Computed values

According to r2SCAN, an extra Mo atom in silicon-rich hydrogenated amorphous silicon nitride (SiN:H) with 13% H (charge +1, Fermi level at mid-gap, mean over cells' lowest sites) (remark: not checked against measurements; the glass is a bond-switching model) has a solution energy relative to bulk Mo of 2.55 eV and a solution energy relative to a free Mo atom of -3.06 eV.
According to harmonic transition-state theory on optB88-vdW//rev-vdW-DF2, the elementary step *Al(CH3CH(CH3)O) → *Al + *CH3CH(CH3)O on the Al termination of Al3Ti(110) (remark: the same calculation in rev-vdW-DF2 missed its lab check on barriers) has a log10 of the forward rate constant in s⁻¹ at 200 °C of 6.7, a log10 of the forward rate constant in s⁻¹ at 300 °C of 7.6, a log10 of the forward rate constant in s⁻¹ at 400 °C of 8.3 and a lg(k_rev/s⁻¹) at 300 °C, site-normalised, unit coverages of 7.4.
According to r²SCAN+rVV10, one H2O molecule in a-Si:H with 10 at.% H (H12Si108 model) (at one cell's lowest site, centred 2.69 Å from the nearest atom of the undisturbed glass, closest contact H to H 1.89 Å, at rest) (remark: a learned potential made the glass; for the intact gas, which may also react with the glass) has an ω_harm of the guest (highest mode, fixed host) of 3790 cm⁻¹, a 2nd highest harmonic frequency from the guest-only partial Hessian of 3690 cm⁻¹, a harmonic vibrational frequency of the guest's 3rd highest mode with the glass atoms frozen of 1590 cm⁻¹, a 4th highest harmonic normal-mode frequency of the gas species with the glass network fixed of 260 cm⁻¹, a 5th highest harmonic normal-mode frequency of the gas species with the glass network fixed of 170 cm⁻¹ and a 6th highest harmonic normal-mode frequency of the gas species with the glass network fixed of 130 cm⁻¹.
At the ωB97X-D3(BJ) level, gaseous HfCpH3 (name: (cyclopentadienyl)trihydridohafnium) shows a widest H–Hf–H angle of 110 degrees.
According to r2SCAN, an In atom (bonded to 5 O; 3.83 Å from the defect) at an O vacancy (charge 0; the missing O was bonded to 3 In and 1 Zn; nearest metals Zn at 1.5 Å, In at 2.0 Å, In at 2.4 Å, In at 2.7 Å and In at 3.4 Å) in amorphous In-Ga-Zn oxide (In:Ga:Zn = 3:1:2) (remark: not checked against measurements; a learned potential made the glass; includes a lasting rearrangement of the glass; with the core hole its sign may differ) has an initial-state In 1s core-level binding energy shift relative to the In average in the defect-free film of 0.52 eV and an initial-state In 1s core-level binding energy shift relative to the same atom in the defect-free structure of -0.01 eV.
According to B3LYP-D4/C-PCM, the second transition state in the aqueous cleavage of the Si-H bond of Si(GeH3)2(SiH3)-H (a cluster model of SiGe) by HF2⁻ (3 further explicit waters, etchant at 1 mol/L, associative path; at this point: Si-H breaks and H transfer) has a d(Si–H) for the bond to the leaving group of 1.876 Å and a modulus of the imaginary frequency ω_i of 344 cm⁻¹.
At the r²SCAN on r²SCAN+rVV10 geometries level, a C atom (in CH3; bonded to 3 H, and to 2 Ru of the surface) of the adsorbed product of the step AlMe3 → AlMe2* + Me* on adsorbate-free Ru (0001) facet (coverage 0.99 per nm²) (remark: the product may have lower forms) shows a net Bader charge of the carbon atom in the ground state of -0.38 e, a QTAIM charge of C in the presence of the core hole, including the hole's charge of -1.12 e and a number of electrons gained by the adsorbate on core-hole formation from Bader analysis, which overestimates the charge transfer of 0.72.
At the rev-vdW-DF2 level, Hdmap adsorbed on Al-terminated θ-CuAl2(001) (Hdmap: 1-dimethylamino-2-propanol) shows a vibrational zero-point energy change accompanying adsorption of 0.04 eV, a Bader charge on the adsorbate (net) of -0.31 e, an adsorption-induced work function change at a coverage of one adsorbate per 1.46 nm² of -1.08 eV and an upper end of the adsorbate's harmonic vibrational spectrum of 3024 cm⁻¹.
At the LDA level, monoclinic (P21/c) HfO2 with Gd on 3.12% of the cation sites and F on 1.56% of the anion sites (stress-free, one quasi-random Hf31GdO63F cell) (remark: not checked against measurements) shows an ε_∞ (mean) of 4.93.
At the ωB97M-V/SMD//B3LYP-D4 level, the first transition state (TS1) in the aqueous reaction of F⁻ with Si(OH)3-OSi(OH)3 (SiO2 model cluster, Si-O scission) (6 further explicit waters, etchant at 1 mol/L, associative path; at this point: Si-F forms) shows a Wiberg bond order between the central Si and the leaving O of 0.69, an IAO net charge q(Si) of the central atom of 1.92 e, a net atomic charge of the leaving O from IAO population analysis of -1.02 e and a WBI of the forming Si–F bond of 0.24.
According to DD-r²SCAN, an oxygen divacancy (v_{O}–v_{O}) in θ-Al2O3 (in its lowest form at each charge) (remark: not checked against measurements) has a relaxation volume ΔV_rel of the +2 charge state, Fermi energy at the valence band edge of 1.7 Å^3, a defect relaxation volume in charge state +2 at E_F = E_CBM of 16.1 Å^3, a rate of change of the formation energy with equibiaxial tensile strain in (001), charge +2, Fermi level at the top of the valence band of 29 meV/% and a strain sensitivity of the charged-state formation energy at the VBM, q = +2, uniaxial tensile stress along [100], signed per unit tensile strain of -12 meV/%.
According to optB88-vdW//rev-vdW-DF2, CHC* → CH* + C* on Si-terminated TaSi2(10-12) (remark: not checked against measurements; the surface itself rearranges) has a reaction energy relative to isolated adsorbed species, without coadsorbate interactions of 0.39 eV.
At the r²SCAN on HSE06 geometries level, a substitutional C impurity at the O site (C_{O}) in β-Ga2O3 (charge +3, spin 1/2, on the O site with 3 Ga at a mean 1.91 Å, about C1 symmetry, nucleus: C with 2 O at 1.37 to 1.40 Å and 1 Ga at 2.01 Å, part of the defect and with the most spin) (remark: this charge is never the stable one) shows a Voronoi spin population of the atom of 0.650 electrons.
At the CCSD(T)//ωB97X-D3(BJ) level, the gas-phase dissociative electron attachment e⁻ + GaCl(NH2) → GaCl⁻ + NH2 (remark: not checked against measurements) shows a thermochemical threshold at 0 K of 1.17 eV.
According to r2SCAN, an In atom (with a share of the trapped electrons; neighbours O at 2.09, 2.18, 2.19 and 2.43 Å; nearest metal Zn at 2.64 Å; 1.78 Å from the defect) at an O vacancy holding one H (charge -1; as H on metal; the missing O was bonded to 2 In, 1 Ga and 1 Zn; nearest metals Zn at 1.8 Å, In at 1.8 Å, Zn at 2.5 Å, In at 2.7 Å and In at 3.5 Å) in amorphous mixed oxide of indium, gallium and zinc in the atomic proportions 4:1:1 (remark: a learned potential made the glass; it may ionize in a larger cell; metals trap two of the electrons, and in HSE06 such forms are almost never as stable as charge +1) has a s-electron gain inside the atomic sphere vs. the same atom with no defect of 0.10.
According to PBEsol + Boltzmann transport with a constant mean free path, La2Ni5B4 (C2/m) (r2SCAN structure, axes b < c < a) (remark: the same calculation in r2SCAN missed its lab check; so anisotropic that a polycrystal's value can lie far from the mean) has a direction-averaged ordinary low-field Hall coefficient R_H at 295 K (negative for electrons) of -0.218 ×10⁻¹⁰ m³/C.
At the r²SCAN+rVV10 level, the etch step *AlCl + *Cl → AlCl2(g) (the Al is an adatom, and takes Cl from the terrace) on NiAl(110) with 1.1 Cl per nm² on the terrace (0.92 nm² cell) (remark: not checked against measurements; a higher saddle may lie on the way; the open-shell product is less sure) shows an overall barrier including desorption (largest rise from any state to a later one) of 3.19 eV.
According to r2SCAN, an H2O impurity (one molecule, intact or as two OH) in amorphous InGaZnO4 from a 270 K/ps quench (at a site beside a void where it rests at charge 0 as two hydroxyls, with O bonded to Zn at 2.00 Å, Zn at 2.06 Å, Ga at 2.11 Å, and O bonded to Zn at 2.06 Å, In at 2.11 Å) (remark: a learned potential made the glass; not checked against measurements, and a related check on crystals missed; one site in one model) has a dissociation energy ΔE_diss (intact molecule → two hydroxyls) of -0.12 eV.
At the RPBE level, diffusion of the Si self-interstitial in bulk MnP-type NiSi (remark: not checked against measurements; the defect's lowest form includes an antisite, and might come apart) shows a migration energy barrier of 1.05 eV.
According to r²SCAN-D4//ωB97X-D3(BJ), the gas-phase dissociative ionization e⁻ + CuCl(NH3) → CuCl + NH3⁺ + 2 e⁻ (remark: not checked against measurements) has a thermochemical threshold at 0 K of 11.90 eV.
At the PBE0-D3(BJ) on r²SCAN+rVV10 geometries level, one H2 molecule in hydrogenated a-C containing 36 atom % H (C96H54 supercell) (at one cell's lowest site, centred 2.58 Å from the nearest atom of the undisturbed glass, closest contact H to H 2.43 Å) (remark: not checked against measurements; the glass is a bond-switching model) shows a ΔE_sol (free gas → dissolved state, negative if exothermic) of -0.16 eV.
At the r2SCAN level, chlorine at the asymmetric Σ9 (111)/(-1-15)[1-10] tilt boundary in face-centered cubic copper (most stable site, one solute atom per 1.00 nm²) shows a shortest Cl-Cu distance from the solute of 2.43 Å, a net Bader charge of the Cl solute of -0.63 e and a volume of the Voronoi polyhedron around the Cl solute of 13.9 Å^3.
At the r2SCAN level, interstitial Si in wurtzite ZnO (P63mc) shows a silicon Bader net charge at a total defect charge of +4 of 3.30 e.
According to HSE06 on r²SCAN+rVV10 geometries, an isolated slab with 8 metal-atom layers built from bulk ferroelectric Pca21 HfO2 in the (001) orientation (polar axis c, with 2 × (O replaced by 2 F) on each face per 26 Å² cell, faces named by its polarization as cut) (remark: not checked against measurements; the film left that phase as it relaxed, and what it became depends on the search; the k-mesh can miss a band edge) has an ionization energy at the positive polar face of 8.55 eV, an IP on the negative side of the polarization of 8.55 eV, a P+ surface electron affinity of 2.82 eV, an electron affinity (negative polarization face) of 2.83 eV and a calculated band gap E_g (counting any surface states) of 5.72 eV.